Compound	Symmetry	System	Functional	Result
W3V	Fm-3m, #225	-	SOGGA	electronic DOS in a window of about ±0.2 eV centered on the Fermi energy 0.408 states/eV per atom; average vF 7.078 10⁵ m/s
VCu2AgSe4	P-42m, #111	-	PBEsol	incompressibility 35 GPa
Ru2LaSi2B	P4/mmm, #123	with the lattice vectors of LaRu2Al2B	optB88-vdW	electronic DOS in a window of about ±0.2 eV centered on the Fermi energy 0.488 states/eV per atom
In2Ag2Se3S	Pm, #6	-	LAK	electronic DOS in a window of about ±0.4 eV centered on the Fermi energy 0.048 states/eV per atom